First-principles data

Crystal & Symmetry & Case & Method & Remark & Result \\
\hline
In$_4$SiO$_8$ & C2/m, No. 12 & under an applied pressure of 4 GPa & mBJ & doubtful & hole effective mass (harmonic mean over directions) 6.223 m_0 \\
MgBeZn$_3$Se$_5$ & Imm2, No. 44 & - & PBEsol & - & hole effective mass (harmonic mean over directions) 0.321 m_0 \\
hafnium oxide & Pa$\bar{3}$, No. 205 & - & HSE06 & doubtful & hole effective mass (harmonic mean over directions) 1.163 m_0 \\
Al$_2$Ga$_2$S$_5$Se & C2, No. 5 & ε$_{biax}$ = -1.5% in the (001) plane & r²SCAN & - & hole effective mass (harmonic mean over directions) 0.638 m_0; energy difference ΔE with respect to the unstrained lattice 5.730 meV per atom; average of the two in-plane principal stresses (tension taken as positive) -3.368 GPa \\
CI3F & Pnma & at 6 GPa & r2SCAN+rVV10 & doubtful & hole effective mass (harmonic mean over directions) 0.731 m_0 \\
Li2HgGeS2Se2 & Fmm2 & +2% biaxial strain in the (001) plane & PBEsol & doubtful & hole effective mass (harmonic mean over directions) 0.487 m_0 \\
ScInSi$_2$O$_7$ & Imma, No. 74 & ε$_{biax}$ = -1% in the (001) plane & PBEsol & - & hole effective mass (harmonic mean over directions) 1.101 m_0; energy difference ΔE with respect to the unstrained lattice 3.405 meV per atom; average of the two in-plane principal stresses (tension taken as positive) -5.482 GPa \\
C4H5F2NO2 & P21/c & at 4.5 GPa & r²SCAN & doubtful & hole effective mass (harmonic mean over directions) 7.160 m_0 \\